{"formula": "V(PO4)(OH)", "sg": "C2/c", "xc": "r2SCAN+U", "magnetization [T]": 0.14}
{"formula": "VRh4CuGa2", "sg": "P4/mmm", "xc": "DFT (r2SCAN)", "magnetization [T]": 0.074, "spin polarization P at the Fermi energy [%]": 21}
{"formula": "Ni3Rh4Ir", "sg": "C2/m", "xc": "DFT (r2SCAN)", "magnetization [T]": 0.55, "spin polarization P at the Fermi energy [%]": -27}
{"formula": "Gd5AgS8", "sg": "I-4", "xc": "DFT (r2SCAN)", "magnetization [T]": 0.27}
{"formula": "FeV3Sb2(PO4)6", "sg": "P1", "xc": "r2SCAN+U", "magnetization [T]": 0.074}
{"formula": "K4Ru2H7P4O18", "sg": "P21/c", "xc": "DFT (r2SCAN)", "magnetization [T]": 0.081}
{"formula": "Mn7Co", "sg": "Im-3m", "xc": "DFT (r2SCAN)", "magnetization [T]": 0.60, "spin polarization P at the Fermi energy [%]": 19}
{"formula": "CsCr3S5", "sg": "C2/m", "xc": "DFT (r2SCAN)", "magnetization [T]": 0.19}
{"formula": "WMo6Cr", "sg": "P4/mmm", "xc": "DFT (r2SCAN)", "magnetization [T]": 0.037, "spin polarization P at the Fermi energy [%]": -14}
{"formula": "Ac6ReO12", "sg": "R-3", "xc": "DFT (r2SCAN)", "magnetization [T]": 0.035}
{"formula": "VRuRhGa", "sg": "F-43m", "xc": "DFT (r2SCAN)", "magnetization [T]": 0.22, "spin polarization P at the Fermi energy [%]": 94}
{"formula": "MnCo4Zn", "sg": "C2/m", "xc": "DFT (r2SCAN)", "magnetization [T]": 1.76, "spin polarization P at the Fermi energy [%]": -49}
{"formula": "Na2SrEuF8", "sg": "I-4m2", "xc": "DFT (r2SCAN)", "magnetization [T]": 0.34}
{"formula": "Tl2PuTeSe4", "sg": "P2/m", "xc": "r2SCAN+rVV10", "magnetization [T]": 0.20, "spin polarization P at the Fermi energy [%]": 48}
{"formula": "Hf2ZrCoIr2Al3", "sg": "Amm2", "xc": "DFT (r2SCAN)", "magnetization [T]": 0.062, "spin polarization P at the Fermi energy [%]": 5}
{"formula": "Fr2Rb3F6", "sg": "C2/m", "xc": "DFT (r2SCAN)", "magnetization [T]": 0.039, "spin polarization P at the Fermi energy [%]": -100}
{"formula": "Ra2BiIrO6", "sg": "Fm-3m", "xc": "DFT (r2SCAN)", "magnetization [T]": 0.15, "spin polarization P at the Fermi energy [%]": -100}
{"formula": "CaVO3", "sg": "P-1", "xc": "r2SCAN+U", "magnetization [T]": 0.20}
{"formula": "Fe6CoPd5", "sg": "Immm", "xc": "DFT (r2SCAN)", "magnetization [T]": 1.60, "spin polarization P at the Fermi energy [%]": -66}
{"formula": "CrCo5", "sg": "Cm", "xc": "DFT (r2SCAN)", "magnetization [T]": 0.98, "spin polarization P at the Fermi energy [%]": -39}
{"formula": "Zr3Al2N", "sg": "P4132", "xc": "DFT (r2SCAN)", "magnetization [T]": 0.063, "spin polarization P at the Fermi energy [%]": -30}
{"formula": "NaMgUBr6", "sg": "P-31c", "xc": "r2SCAN+U", "magnetization [T]": 0.12}
{"formula": "Ba12Pt2Au5", "sg": "C2/m", "xc": "DFT (r2SCAN)", "magnetization [T]": 0.011, "spin polarization P at the Fermi energy [%]": 1}
{"formula": "ordered RuBr1.5Cl1.5", "sg": "Pm", "xc": "r2SCAN+rVV10", "magnetization [T]": 0.041, "spin polarization P at the Fermi energy [%]": -56}
{"formula": "CuNi2IrO6", "sg": "P1", "xc": "r2SCAN+U", "magnetization [T]": 0.23}
{"formula": "VCo2Rh", "sg": "P4/mmm", "xc": "DFT (r2SCAN)", "magnetization [T]": 0.44, "spin polarization P at the Fermi energy [%]": -89}
{"formula": "NiRu4Ir5", "sg": "P4/mmm", "xc": "DFT (r2SCAN)", "magnetization [T]": 0.045, "spin polarization P at the Fermi energy [%]": -11}
{"formula": "Ni2PtGa", "sg": "P4/mmm", "xc": "DFT (r2SCAN)", "magnetization [T]": 0.22, "spin polarization P at the Fermi energy [%]": -55}
{"formula": "Li6AgBr8", "sg": "Fm-3m", "xc": "DFT (r2SCAN)", "magnetization [T]": 0.035, "spin polarization P at the Fermi energy [%]": -96}
{"formula": "Ca2Ni12Cu5", "sg": "R-3m", "xc": "DFT (r2SCAN)", "magnetization [T]": 0.28, "spin polarization P at the Fermi energy [%]": -72}
{"formula": "LaCeBr5", "sg": "P21/m", "xc": "r2SCAN+U", "magnetization [T]": 0.10}
{"formula": "V6CoRh5", "sg": "Immm", "xc": "DFT (r2SCAN)", "magnetization [T]": 0.063, "spin polarization P at the Fermi energy [%]": 10}